Calculated properties

Q: What does r²SCAN give for Ba4Al6O12S (I-43m)?
A: The heat of formation is -3.30 eV atom⁻¹.

Task: estimate the HSE06 result for BiTaNa2O6 (R3, No. 146).
Answer: calculated minimum direct band gap 2.921 eV